Calculated properties

Formula, Symmetry, Theory, Calculated lowest direct bandgap [eV]
Bi3SbTe6, R3m, hybrid DFT (HSE06), 0.654
MgAgHBr₂, P2/m, DFT-PBEsol, 2.641